Calculated properties

| crystal | case | theory | remark | transition-state destabilization relative to the clean surface, both energies referenced to the gas (positive = less stable) [eV] |
|---|---|---|---|---|
| elementary step CH$_3$OH* → CH$_3$* + OH* over Mo(110) at a PhEt precoverage of 1.7 per nm² | 1.75 nm² cell, PhEt: ethylbenzene | RPBE//rev-vdW-DF2 | the search may have missed a lower arrangement of the layer; the clean surface's cell may differ in width | 0.24 |